formula & case & theory & remark & result \\
\hline
W(110) with half a monolayer of O adsorbed at three-fold hollows in a (2×1) pattern & surface W atom (bonded to 2 O and 10 W, and to C of the adsorbate; 1.1 Å below the adsorbate-free surface's top heavy atom) beside the adsorbed product of the step ZnEt2 → ZnEt* + Et*, 0.88 nm⁻² coverage & r²SCAN on r²SCAN+rVV10 geometries & the product may have lower forms & Bader charge of W (ground state) 0.76 e; Bader charge of W (with the core hole, counting its charge) 0.20 e \\
OH-terminated α-cristobalite SiO$_2$(101) bearing 4.9 single Si–OH groups per square nanometer & W atom (in a molecule with no bond to the surface; bonded to 4 N) of intact adsorbed W(NtBu)2(NMe2)2, 0.61 nm⁻² coverage & r²SCAN on r²SCAN+rVV10 geometries & - & Bader charge of W (ground state) 2.41 e; Bader charge of W (with the core hole, counting its charge) 2.13 e; adsorbate's gain of Bader electrons with the core hole (which overstates the charge transfer) 0.07 \\